Calculated properties

r2SCAN meta-GGA predicts that a Li-on-Si substitution in 3C-silicon carbide [F-43m] has a nearest-neighbour Li–C distance, charge state -1 of 2.00 Å, a Li off-site displacement, q = -1 of 0.03 Å, a nearest-neighbour Li–C distance, charge state -2 of 2.00 Å and a Li off-site displacement, q = -2 of 0.08 Å.
DD-RSH-CAM predicts that interstitial Li in cubic diamond (carbon) has a nearest-neighbour Li–C distance, charge state 0 of 1.61 Å.